Relaxed structures from a DFT study of an ordered monolayer of the thiol C6HF5S (R-SH → RS* + H*, R = pentafluorophenyl, H* on a surface anion) on bare rutile TiO2(110)

They can include metastable forms, forms that only their symmetry keeps from distorting, and reference structures, such as a clean host or a free molecule. Many lattices were held, and may come from another functional. Learned potentials proposed many of the starting structures, and made any amorphous part.

A slab (12 C, 10 F, 8 H, 39 O, 2 S and 18 Ti atoms), relaxed in rev-vdW-DF2 with the first 27 atoms held:
89
Lattice="-8.5913 1.7433 0 1.4492 -6.9734 0 0 0 36" pbc="T T F"
H -6.449 -4.726 1
H -4.068 -2.983 1
H -1.687 -1.239 1
H -3.322 -5.462 1.433
H -0.941 -3.719 1.433
O -4.658 -3.648 1.391
O -2.277 -1.905 1.391
H -7.152 -0.232 1.433
O -8.488 1.582 1.391
O -0.466 -4.358 2.001
O -6.676 -0.872 2.001
O -4.296 0.872 2.001
O -5.202 -5.382 3.27
Ti -1.656 -5.23 3.27
O -2.821 -3.639 3.27
Ti -4.761 -3.487 3.27
Ti 0.725 -3.487 3.27
O -6.701 -3.335 3.27
O -0.441 -1.895 3.27
Ti -2.381 -1.743 3.27
O -4.321 -1.591 3.27
Ti -5.486 0 3.27
Ti 0 0 3.27
O -1.94 0.152 3.27
O -0.466 -4.358 4.538
O -6.676 -0.872 4.538
O -4.296 0.872 4.538
O -4.733 -3.503 5.298
O -2.339 -1.738 5.32
O 0.001 -0.028 5.319
Ti -5.964 -4.415 6.469
O -7.1 -2.78 6.531
Ti -3.515 -2.581 6.471
O -4.721 -1.035 6.54
O -0.886 -6.261 6.567
Ti -2.827 -6.098 6.591
Ti -0.45 -4.369 6.623
O -2.388 -4.213 6.56
O -0.006 -2.473 6.576
Ti -6.664 -0.904 6.578
O -6.22 1.012 6.559
Ti -1.17 -0.88 6.713
O -4.764 -3.48 7.822
O -7.105 -5.23 7.903
O -2.374 -1.762 7.901
O -2.817 -6.105 8.53
O -6.674 -0.916 8.542
O -0.417 -4.369 8.565
Ti -4.706 -3.489 9.599
Ti -5.483 -0.011 9.711
O -5.137 -5.368 9.843
O -4.329 -1.61 9.833
O -2.829 -3.671 9.882
Ti -2.358 -1.713 9.95
O -1.912 0.138 9.936
Ti -7.089 -5.195 9.953
Ti -1.619 -5.19 9.958
Ti 0.696 -3.543 9.973
O -6.622 -3.345 10.041
O -0.454 -1.9 10.026
O -0.457 -4.373 11.094
O -6.634 -0.824 11.128
O -4.294 0.821 11.129
H -7.056 -0.2 11.804
H -3.949 0.177 11.828
S -3.292 -1.799 12.301
S -8.377 1.34 12.347
F -7.429 -2.76 13.272
C -5.96 -4.629 13.412
F -1.903 -4.213 13.4
C -2.253 -1.89 13.714
F -5.843 0.566 13.683
C -6.376 -3.365 13.857
C -4.864 -5.203 14.079
C -1.667 -3.095 14.117
F -2.578 0.412 14.178
C -2.035 -0.77 14.526
C -5.766 -2.726 14.933
C -4.258 -4.594 15.172
C -0.873 -3.18 15.258
F -6.206 -1.527 15.361
C -4.708 -3.344 15.596
F -0.336 -4.347 15.652
C -1.237 -0.831 15.664
F -3.237 -5.192 15.816
C -0.646 -2.04 16.024
F 0.446 -6.712 16.42
F -4.111 -2.729 16.635
F 0.124 -2.109 17.125

A slab (12 C, 10 F, 8 H, 39 O, 2 S and 18 Ti atoms), relaxed in rev-vdW-DF2 with the first 27 atoms held:
89
Lattice="7.142 5.2301 0 -3.8299 5.23 0 0 0 36" pbc="T T F"
H -3.136 5.734 1
H -0.756 7.477 1
H 1.625 9.221 1
H -0.01 4.998 1.433
H 2.371 6.741 1.433
O -1.346 6.812 1.391
H 4.751 8.485 1.433
O 1.035 8.555 1.391
O 3.415 10.299 1.391
O -1.915 2.615 2.001
O 0.466 4.358 2.001
O 2.846 6.102 2.001
Ti 0 0 3.27
Ti 2.381 1.743 3.27
O 0.441 1.895 3.27
Ti -0.725 3.487 3.27
Ti 4.761 3.487 3.27
O 2.821 3.639 3.27
O -1.89 5.078 3.27
Ti 1.656 5.23 3.27
O 5.202 5.382 3.27
O 0.491 6.821 3.27
Ti 4.037 6.973 3.27
O 2.871 8.565 3.27
O -1.915 2.615 4.538
O 0.466 4.358 4.538
O 2.846 6.102 4.538
O -1.428 6.966 5.301
O 0.969 8.722 5.317
O 3.317 10.435 5.319
O 0.041 2.458 6.546
O 4.808 5.944 6.55
Ti -2.666 6.073 6.474
Ti -0.191 7.866 6.47
Ti -1.9 2.614 6.598
O 2.418 4.191 6.554
Ti 0.476 4.357 6.609
O -1.465 4.503 6.552
Ti 2.872 6.082 6.59
O 0.927 6.247 6.558
O 3.303 7.989 6.572
Ti 2.149 9.582 6.704
O -1.43 6.947 7.826
O 0.019 0.021 7.906
O 0.945 8.697 7.892
O 0.453 4.352 8.54
O 2.902 6.076 8.539
O -1.901 2.615 8.555
Ti -1.39 6.979 9.602
O 0.5 6.786 9.833
Ti 4.048 6.98 9.769
O 0.51 1.915 9.906
O 2.834 3.61 9.851
Ti 1.653 5.156 9.916
O 2.908 8.564 9.93
Ti 0.984 8.711 9.928
Ti -0.646 3.512 9.965
O -1.872 5.105 10.007
Ti -3.759 5.265 9.956
O 5.197 5.337 9.981
O 0.528 4.328 11.082
O 2.861 6.119 11.136
O 5.247 7.799 11.14
H 2.359 6.667 11.824
H 5.64 7.141 11.814
S 0.618 7.821 12.276
S 6.693 5.509 12.353
F -1.35 4.822 12.923
C 0.644 0.968 13.536
C 4.722 3.505 13.746
F 2.558 4.507 13.669
C -1.88 5.739 13.754
F 3.084 7.818 13.956
C 3.747 4.345 14.298
F -1.132 2.343 14.352
C 0.139 1.893 14.47
C 2.091 8.591 14.458
C -1.11 6.172 14.829
F 0.149 5.721 14.991
C 3.957 5.025 15.496
C 0.884 2.327 15.561
C 2.327 9.27 15.647
C 2.184 1.85 15.74
F 2.992 5.805 16.023
C 5.17 4.878 16.168
F 3.514 9.154 16.282
F 0.358 3.19 16.45
F 2.92 2.27 16.786
F 5.391 5.545 17.316

A slab (12 C, 10 F, 8 H, 39 O, 2 S and 18 Ti atoms), relaxed in rev-vdW-DF2 with the first 27 atoms held:
89
Lattice="7.142 5.2301 0 -3.8299 5.23 0 0 0 36" pbc="T T F"
H -3.136 5.734 1
H -0.756 7.477 1
H 1.625 9.221 1
H -0.01 4.998 1.433
H 2.371 6.741 1.433
O -1.346 6.812 1.391
H 4.751 8.485 1.433
O 1.035 8.555 1.391
O 3.415 10.299 1.391
O -1.915 2.615 2.001
O 0.466 4.358 2.001
O 2.846 6.102 2.001
Ti 0 0 3.27
Ti 2.381 1.743 3.27
O 0.441 1.895 3.27
Ti -0.725 3.487 3.27
Ti 4.761 3.487 3.27
O 2.821 3.639 3.27
O -1.89 5.078 3.27
Ti 1.656 5.23 3.27
O 5.202 5.382 3.27
O 0.491 6.821 3.27
Ti 4.037 6.973 3.27
O 2.871 8.565 3.27
O -1.915 2.615 4.538
O 0.466 4.358 4.538
O 2.846 6.102 4.538
O -3.813 5.211 5.326
O -1.435 6.95 5.306
O 0.974 8.714 5.311
Ti -0.229 7.838 6.412
O 2.424 4.185 6.544
O 0.057 2.453 6.557
Ti 0.478 4.352 6.618
O -1.458 4.506 6.577
O 4.804 5.927 6.557
Ti -2.663 6.061 6.562
Ti 2.87 6.08 6.618
O 0.925 6.254 6.57
O 3.293 7.983 6.593
Ti 2.189 9.601 6.605
Ti -1.893 2.597 6.696
O 4.748 3.486 7.878
O -3.806 5.229 7.887
O -1.414 6.969 7.851
O -1.871 2.575 8.565
O 0.484 4.353 8.555
O 2.889 6.05 8.559
Ti -1.432 6.957 9.642
Ti 0.949 8.69 9.693
O 0.492 1.885 9.923
Ti -0.617 3.502 9.921
Ti 3.992 6.903 9.925
O 2.879 8.537 9.871
O 2.857 3.583 9.993
O -1.859 5.101 9.985
Ti 1.686 5.211 10.016
O 5.248 5.338 10.014
O 0.493 6.827 9.957
Ti 3.331 10.426 10.008
O 0.488 4.333 11.11
O 2.871 6.104 11.118
O -1.909 2.616 11.171
H -2.293 3.166 11.904
F 1.138 8.598 12.042
S -3.445 5.147 12.403
H 0.902 5.097 12.987
C 5.015 4.137 13.185
C 6.11 4.973 13.424
F -0.78 3.674 13.66
F 2.954 3.122 13.799
S 1.273 5.927 13.996
C 3.984 3.942 14.094
C 6.105 5.627 14.669
C -0.894 4.378 14.817
F -0.02 1.228 14.996
C 0.009 5.408 15.096
C 4.036 4.581 15.332
F 4.315 8.326 15.335
C 5.108 5.424 15.619
C -1.931 4.052 15.682
F 3.068 4.383 16.241
C -0.148 6.065 16.319
F 0.719 7.058 16.643
F 5.174 6.042 16.813
C -2.074 4.735 16.888
C -1.168 5.746 17.21
F -3.095 4.44 17.717
F -1.296 6.419 18.371

A slab (6 C, 5 F, 5 H, 26 O, 1 S and 12 Ti atoms), relaxed in rev-vdW-DF2 with the first 18 atoms held:
55
Lattice="-6.2106 3.4867 0 -4.7614 -3.4867 0 0 0 36" pbc="T T F"
H -10.278 0.504 1
H -7.898 2.247 1
H -7.152 -0.232 1.433
H -4.771 1.511 1.433
O -8.488 1.582 1.391
O -6.107 3.325 1.391
O -6.676 -0.872 2.001
O -4.296 0.872 2.001
Ti -2.381 -1.743 3.27
O -4.321 -1.591 3.27
O -9.032 -0.152 3.27
Ti -5.486 0 3.27
Ti 0 0 3.27
O -1.94 0.152 3.27
O -6.651 1.591 3.27
Ti -3.105 1.743 3.27
O -6.676 -0.872 4.538
O -4.296 0.872 4.538
O -10.959 -0.005 5.309
O -8.578 1.74 5.324
Ti -7.389 2.607 6.499
O -4.715 -1.026 6.57
O -8.608 -0.72 6.554
O -2.345 0.709 6.568
Ti -9.825 0.824 6.57
Ti -4.281 0.859 6.573
O -6.223 1.026 6.56
Ti -6.674 -0.869 6.683
O -10.95 0.003 7.89
O -8.564 1.725 7.865
O -4.289 0.898 8.546
O -6.687 -0.858 8.56
Ti -8.553 1.746 9.656
O -4.265 -1.578 9.915
Ti -5.44 0.053 9.926
Ti -3.146 1.71 9.929
Ti -4.731 -3.448 9.952
O -9.008 -0.108 10.041
O -1.933 0.119 9.956
O -6.666 1.588 9.966
O -4.275 0.852 11.065
O -6.624 -0.92 11.176
H -6.18 -1.541 11.841
S -0.353 0.17 12.391
C -3.752 -2.663 13.296
F -4.786 -0.523 13.445
F -4.099 2.205 13.355
C -8.907 0.008 13.734
C -3.774 -1.347 13.787
C -7.924 0.472 14.604
C -2.798 -0.863 14.653
F -6.95 -0.348 15.041
C -7.965 1.79 15.049
F -2.844 0.401 15.114
F -6.997 2.261 15.859

A slab (6 C, 5 F, 5 H, 26 O, 1 S and 12 Ti atoms), relaxed in rev-vdW-DF2 with the first 18 atoms held:
55
Lattice="4.7614 3.4867 0 -3.8299 5.23 0 0 0 36" pbc="T T F"
H -3.136 5.734 1
H -0.756 7.477 1
H -0.01 4.998 1.433
H 2.371 6.741 1.433
O -1.346 6.812 1.391
O 1.035 8.555 1.391
O -1.915 2.615 2.001
O 0.466 4.358 2.001
Ti 0 0 3.27
Ti 2.381 1.743 3.27
O 0.441 1.895 3.27
Ti -0.725 3.487 3.27
O 2.821 3.639 3.27
O -1.89 5.078 3.27
Ti 1.656 5.23 3.27
O 0.491 6.821 3.27
O -1.915 2.615 4.538
O 0.466 4.358 4.538
O -3.814 5.221 5.324
O -1.425 6.966 5.309
Ti -2.594 6.122 6.543
Ti -0.259 7.834 6.533
O 0.034 2.445 6.554
Ti -1.907 2.615 6.559
O 2.431 4.2 6.562
O -1.463 4.505 6.555
O 0.919 6.249 6.568
Ti 0.477 4.348 6.682
O -3.793 5.205 7.877
O -1.448 6.972 7.878
O -1.898 2.627 8.539
O 0.474 4.341 8.556
Ti -3.799 5.205 9.688
Ti -0.772 3.45 9.94
O 2.878 3.644 9.86
O -1.866 5.073 9.93
Ti 1.727 5.245 9.877
O 0.476 6.803 9.947
Ti -1.432 6.98 9.913
O 0.447 1.845 9.958
O 2.857 6.064 11.067
O 0.517 4.335 11.167
H 0.975 3.785 11.875
F 0.978 8.448 11.993
S 1.993 2.013 12.397
C 0.865 7.557 13.04
F -1.521 4.114 13.3
C -0.407 7.108 13.401
C 2.024 7.205 13.719
C -0.479 6.415 14.622
C 1.918 6.439 14.879
F -1.679 6.043 15.12
C 0.658 6.07 15.348
F -1.734 2.611 15.56
F 0.549 5.371 16.494

A slab (6 C, 5 F, 5 H, 26 O, 1 S and 12 Ti atoms), relaxed in rev-vdW-DF2 with the first 18 atoms held:
55
Lattice="4.7614 3.4867 0 -3.8299 5.23 0 0 0 36" pbc="T T F"
H -3.136 5.734 1
H -0.756 7.477 1
H -0.01 4.998 1.433
H 2.371 6.741 1.433
O -1.346 6.812 1.391
O 1.035 8.555 1.391
O -1.915 2.615 2.001
O 0.466 4.358 2.001
Ti 0 0 3.27
Ti 2.381 1.743 3.27
O 0.441 1.895 3.27
Ti -0.725 3.487 3.27
O 2.821 3.639 3.27
O -1.89 5.078 3.27
Ti 1.656 5.23 3.27
O 0.491 6.821 3.27
O -1.915 2.615 4.538
O 0.466 4.358 4.538
O -3.812 5.226 5.319
O -1.422 6.97 5.307
Ti -0.229 7.847 6.492
O 0.034 2.447 6.56
Ti -1.902 2.611 6.563
O 2.425 4.198 6.575
O -1.468 4.502 6.561
Ti -2.555 6.146 6.577
O 0.921 6.251 6.574
Ti 0.478 4.35 6.701
O -3.797 5.215 7.865
O -1.445 6.963 7.883
O -1.898 2.616 8.557
O 0.451 4.352 8.573
Ti 0.928 8.685 9.655
O 0.428 1.841 9.941
O 2.876 3.627 9.924
Ti 1.704 5.272 9.919
O 0.515 6.814 9.906
Ti -0.768 3.421 9.951
Ti -1.462 6.946 9.953
O -1.901 5.085 10.055
O 2.846 6.076 11.095
O 0.516 4.287 11.178
H 0.978 3.71 11.861
S 2.538 2.266 12.334
F -0.223 1.442 13.255
C -1.731 6.145 13.368
F 0.566 5.556 13.664
C 0.775 0.677 13.763
C -0.74 5.338 13.946
C -3.38 4.922 14.691
C -1.048 4.321 14.845
F 3.936 3.002 15.098
C -2.375 4.112 15.219
F -0.071 3.556 15.375
F 2.077 6.629 16.098

A slab (12 C, 10 F, 12 H, 65 O, 2 S and 30 Ti atoms), relaxed in rev-vdW-DF2 with the first 45 atoms held:
131
Lattice="11.9034 8.7167 0 -3.8299 5.23 0 0 0 36" pbc="T T F"
H -3.136 5.734 1
H -0.756 7.477 1
H 1.625 9.221 1
H 4.006 10.964 1
H 6.386 12.707 1
H -0.01 4.998 1.433
H 2.371 6.741 1.433
O -1.346 6.812 1.391
H 4.751 8.485 1.433
O 1.035 8.555 1.391
H 7.132 10.228 1.433
O 3.415 10.299 1.391
O 5.796 12.042 1.391
H 9.513 11.971 1.433
O 8.177 13.785 1.391
O -1.915 2.615 2.001
O 0.466 4.358 2.001
O 2.846 6.102 2.001
O 5.227 7.845 2.001
O 7.608 9.588 2.001
Ti 0 0 3.27
Ti 2.381 1.743 3.27
O 0.441 1.895 3.27
Ti -0.725 3.487 3.27
Ti 4.761 3.487 3.27
O 2.821 3.639 3.27
O -1.89 5.078 3.27
Ti 1.656 5.23 3.27
Ti 7.142 5.23 3.27
O 5.202 5.382 3.27
O 0.491 6.821 3.27
Ti 4.037 6.973 3.27
Ti 9.523 6.973 3.27
O 7.583 7.125 3.27
O 2.871 8.565 3.27
Ti 6.417 8.717 3.27
O 9.964 8.869 3.27
O 5.252 10.308 3.27
Ti 8.798 10.46 3.27
O 7.633 12.052 3.27
O -1.915 2.615 4.538
O 0.466 4.358 4.538
O 2.846 6.102 4.538
O 5.227 7.845 4.538
O 7.608 9.588 4.538
O -3.805 5.226 5.308
O -1.433 6.972 5.326
O 0.957 8.71 5.325
O 3.315 10.425 5.302
O 5.733 12.199 5.291
Ti 4.515 11.314 6.381
O -1.469 4.504 6.546
Ti -2.628 6.105 6.513
O 7.19 7.678 6.521
O 9.569 9.427 6.539
O 0.041 2.454 6.574
Ti -1.904 2.622 6.588
O 2.407 4.185 6.58
Ti 0.478 4.368 6.641
O 4.809 5.94 6.57
O 0.923 6.249 6.569
Ti 5.244 7.824 6.638
Ti -0.202 7.868 6.55
O 3.308 7.993 6.599
Ti 2.09 9.531 6.636
Ti 7.616 9.569 6.59
O 5.687 9.738 6.569
O 8.05 11.473 6.561
Ti 6.951 13.113 6.575
Ti 2.867 6.086 6.693
O 9.504 6.972 7.826
O -3.818 5.218 7.87
O -1.411 6.928 7.886
O 0.932 8.713 7.881
O 3.344 10.482 7.862
O -1.921 2.634 8.539
O 7.654 9.534 8.548
O 0.438 4.392 8.565
O 2.865 6.075 8.581
O 5.294 7.821 8.559
Ti 5.702 12.205 9.617
Ti -1.428 6.979 9.69
Ti 3.376 10.403 9.673
Ti 8.797 10.481 9.718
Ti 0.005 0.018 9.916
O 0.475 1.893 9.9
O 2.812 3.593 9.936
O 2.903 8.563 9.875
O 9.955 8.838 9.88
O 5.297 10.323 9.915
O 7.621 12.019 9.856
Ti -0.628 3.561 9.95
O -1.915 5.084 10.037
Ti 1.7 5.239 10.049
O 5.289 5.363 10.01
Ti 4.04 6.94 10.012
O 7.635 7.078 10.009
Ti 6.374 8.618 9.965
O 0.473 6.839 10.072
Ti 0.956 8.728 10.118
O 0.488 4.317 11.131
O 2.886 6.09 11.142
O 5.232 7.871 11.119
O 10.008 11.266 11.136
O 7.652 9.605 11.151
H 10.45 10.656 11.786
H 7.463 10.027 12.012
F 3.607 10.156 12.102
S 11.336 8.664 12.306
F -1.763 6.739 12.438
S 0.959 8.702 12.488
C 6.525 5.602 12.883
C 5.257 5.055 13.079
C -1.767 5.559 13.136
F 8.162 7.31 13.144
C -2.92 4.77 13.154
C 6.922 6.831 13.388
F 0.505 5.951 13.713
C -0.587 5.173 13.761
C 4.369 5.828 13.845
F 8.012 11.415 13.847
C 9.071 12.268 13.843
F 3.14 5.362 14.12
C 6 7.592 14.102
C 4.721 7.087 14.329
C -0.534 3.951 14.431
C -1.666 3.138 14.477
F 6.333 8.827 14.531
F 0.609 3.553 15.021
F 3.825 7.832 15.009
F 10.291 10.665 15.114

A slab (12 C, 10 F, 12 H, 65 O, 2 S and 30 Ti atoms), relaxed in rev-vdW-DF2 with the first 45 atoms held:
131
Lattice="11.9034 8.7167 0 -3.8299 5.23 0 0 0 36" pbc="T T F"
H -3.136 5.734 1
H -0.756 7.477 1
H 1.625 9.221 1
H 4.006 10.964 1
H 6.386 12.707 1
H -0.01 4.998 1.433
H 2.371 6.741 1.433
O -1.346 6.812 1.391
H 4.751 8.485 1.433
O 1.035 8.555 1.391
H 7.132 10.228 1.433
O 3.415 10.299 1.391
O 5.796 12.042 1.391
H 9.513 11.971 1.433
O 8.177 13.785 1.391
O -1.915 2.615 2.001
O 0.466 4.358 2.001
O 2.846 6.102 2.001
O 5.227 7.845 2.001
O 7.608 9.588 2.001
Ti 0 0 3.27
Ti 2.381 1.743 3.27
O 0.441 1.895 3.27
Ti -0.725 3.487 3.27
Ti 4.761 3.487 3.27
O 2.821 3.639 3.27
O -1.89 5.078 3.27
Ti 1.656 5.23 3.27
Ti 7.142 5.23 3.27
O 5.202 5.382 3.27
O 0.491 6.821 3.27
Ti 4.037 6.973 3.27
Ti 9.523 6.973 3.27
O 7.583 7.125 3.27
O 2.871 8.565 3.27
Ti 6.417 8.717 3.27
O 9.964 8.869 3.27
O 5.252 10.308 3.27
Ti 8.798 10.46 3.27
O 7.633 12.052 3.27
O -1.915 2.615 4.538
O 0.466 4.358 4.538
O 2.846 6.102 4.538
O 5.227 7.845 4.538
O 7.608 9.588 4.538
O -3.807 5.226 5.314
O -1.431 6.967 5.327
O 0.957 8.705 5.323
O 3.316 10.424 5.303
O 5.733 12.199 5.298
Ti 4.516 11.315 6.387
Ti -2.638 6.09 6.533
O 7.187 7.676 6.523
Ti -0.214 7.854 6.532
O 0.054 2.461 6.577
O 2.407 4.18 6.564
Ti 0.474 4.362 6.562
O -1.46 4.51 6.555
O 4.809 5.935 6.554
O 0.924 6.248 6.566
Ti 5.25 7.825 6.605
O 3.306 7.991 6.599
O 9.565 9.425 6.555
Ti 2.092 9.529 6.623
Ti 7.621 9.575 6.619
O 5.678 9.734 6.576
O 8.049 11.474 6.577
Ti 6.953 13.11 6.58
Ti -1.905 2.611 6.686
Ti 2.869 6.079 6.704
O 9.503 6.975 7.837
O -3.816 5.224 7.874
O 7.164 5.256 7.861
O -1.406 6.934 7.894
O 0.93 8.714 7.884
O -1.902 2.636 8.558
O 0.454 4.401 8.562
O 2.874 6.045 8.575
O 5.286 7.793 8.552
O 7.641 9.535 8.553
Ti 5.709 12.194 9.626
Ti -1.432 6.967 9.696
Ti 3.383 10.403 9.669
O 2.903 8.548 9.839
O 0.48 1.898 9.899
Ti -0.671 3.524 9.903
O 2.821 3.604 9.941
Ti 4.157 7 9.895
O 9.964 8.832 9.913
O 5.294 10.312 9.885
Ti 8.715 10.414 9.915
O 7.623 12.031 9.884
Ti -0.004 0.011 9.952
O -1.91 5.085 10.026
Ti 1.629 5.17 9.957
O 5.273 5.352 10.005
O 7.638 7.059 10.022
Ti 0.966 8.716 10.021
Ti 6.462 8.676 10.032
O 0.481 6.832 10.052
O 0.485 4.318 11.091
O 5.213 7.848 11.105
O 7.636 9.588 11.114
O -1.875 2.568 11.169
O 2.858 6.132 11.189
H -1.434 2.002 11.859
H 2.479 6.697 11.905
F 3.656 10.097 12.039
S 11.388 8.73 12.345
F -1.644 6.713 12.368
S 0.992 8.65 12.445
C 6.6 5.53 12.861
C 5.341 4.973 13.081
C -1.684 5.56 13.112
F 8.255 7.217 13.115
C -2.87 4.827 13.193
C 7.022 6.745 13.384
F 0.62 5.872 13.629
C -0.511 5.151 13.736
C 4.485 5.731 13.897
C 9.069 12.368 13.962
F 7.968 11.596 14.067
F 3.249 5.275 14.185
C 6.132 7.483 14.162
C 4.859 6.971 14.411
C -0.502 3.969 14.475
C -1.671 3.219 14.593
F 6.488 8.684 14.649
F 0.632 3.555 15.071
F 3.985 7.691 15.146
F 10.242 10.791 15.307

A slab (12 C, 10 F, 12 H, 65 O, 2 S and 30 Ti atoms), relaxed in rev-vdW-DF2 with the first 45 atoms held:
131
Lattice="-13.3526 -1.7434 0 1.4492 -6.9734 0 0 0 36" pbc="T T F"
H -11.21 -8.213 1
H -8.829 -6.47 1
H -6.449 -4.726 1
H -4.068 -2.983 1
H -1.687 -1.239 1
H -5.703 -7.205 1.433
O -9.419 -7.135 1.391
H -3.322 -5.462 1.433
O -7.039 -5.392 1.391
H -11.913 -3.719 1.433
H -0.941 -3.719 1.433
O -4.658 -3.648 1.391
H -9.533 -1.975 1.433
O -13.249 -1.905 1.391
O -2.277 -1.905 1.391
O -2.846 -6.102 2.001
O -11.438 -4.358 2.001
O -0.466 -4.358 2.001
O -9.057 -2.615 2.001
O -6.676 -0.872 2.001
O -7.583 -7.125 3.27
Ti -9.523 -6.973 3.27
Ti -4.037 -6.973 3.27
O -11.463 -6.822 3.27
O -0.491 -6.821 3.27
O -5.202 -5.382 3.27
Ti -7.142 -5.23 3.27
Ti -1.656 -5.23 3.27
O -9.082 -5.078 3.27
O -2.821 -3.639 3.27
Ti -10.247 -3.487 3.27
Ti -4.761 -3.487 3.27
Ti 0.725 -3.487 3.27
O -6.701 -3.335 3.27
O -11.413 -1.895 3.27
O -0.441 -1.895 3.27
Ti -7.867 -1.743 3.27
Ti -2.381 -1.743 3.27
O -4.321 -1.591 3.27
Ti 0 0 3.27
O -2.846 -6.102 4.538
O -11.438 -4.358 4.538
O -0.466 -4.358 4.538
O -9.057 -2.615 4.538
O -6.676 -0.872 4.538
O -9.501 -6.982 5.315
O -7.115 -5.243 5.313
O -4.751 -3.521 5.303
O -13.34 -1.763 5.32
O -2.334 -1.751 5.306
Ti -3.538 -2.63 6.384
Ti -10.734 -7.883 6.527
Ti -8.297 -6.114 6.502
O -7.095 -2.785 6.544
O -4.717 -1.045 6.527
O -7.15 -7.701 6.562
O -11.851 -6.257 6.56
O -0.893 -6.274 6.56
Ti -2.821 -6.117 6.642
O -4.774 -5.962 6.58
O -9.474 -4.522 6.551
Ti -11.419 -4.379 6.641
Ti -5.983 -4.414 6.601
O -2.397 -4.217 6.581
Ti -9.052 -2.627 6.603
O -10.976 -2.463 6.56
O -0.013 -2.471 6.604
Ti -6.641 -0.895 6.589
Ti -1.121 -0.839 6.638
Ti -0.452 -4.364 6.685
O -4.743 -3.474 7.849
O -11.879 -8.706 7.876
O -9.499 -6.981 7.858
O -7.129 -5.24 7.889
O -2.4 -1.751 7.869
O -6.628 -0.917 8.543
O -2.819 -6.154 8.56
O -11.373 -4.352 8.565
O -0.443 -4.407 8.566
O -9.039 -2.621 8.552
Ti -9.515 -6.998 9.649
Ti -4.756 -3.488 9.641
Ti -7.827 -1.764 9.737
Ti -2.334 -1.803 9.68
O -7.581 -7.152 9.899
O -11.403 -6.832 9.919
O -2.833 -3.654 9.927
O -6.657 -3.344 9.943
O -0.432 -1.916 9.863
Ti -3.914 -6.946 9.967
O -0.473 -6.899 10.022
O -5.167 -5.354 9.957
Ti -7.124 -5.276 9.959
Ti -1.617 -5.233 10.023
Ti -10.321 -3.565 9.983
Ti 0.727 -3.533 10.018
O -11.389 -1.866 10.05
O -4.283 -1.643 10.02
O -9.051 -5.142 10.055
Ti 0 -0.018 10.086
O -5.249 -7.835 11.141
O -2.841 -6.099 11.129
O -11.425 -4.374 11.131
O -0.447 -4.374 11.13
O -8.996 -2.604 11.121
H -5.699 -7.235 11.806
H -8.667 -3.001 11.954
F -2.107 -2.101 12.098
S -6.749 -5.382 12.419
S -13.28 -1.751 12.468
C -2.474 -1.035 12.889
C -0.129 -6.953 13.071
F -4.576 -2.11 13.176
C -8.087 -6.076 13.329
F -9.285 -4.009 13.372
C -3.759 -1.061 13.412
F -8.396 -1.188 13.582
C -9.186 -5.311 13.744
C -0.616 -5.868 13.817
C -8.019 -7.376 13.858
F 0.165 -4.794 14.038
C -2.76 -6.938 14.145
C -1.91 -5.849 14.336
F -4.014 -6.917 14.631
C -10.171 -5.789 14.602
C -8.987 -7.883 14.72
F -11.179 -4.991 14.99
F -2.352 -4.771 15.015
C -10.077 -7.093 15.083
F -10.325 -2.152 15.227
F -11.018 -7.584 15.909
